DFT results

Calculations on the tetragonal SrAgTeF(100) surface [P4/nmm, #129] (slab thickness = 4.3 Å) with HISS yield an ionization potential of 4.57 eV.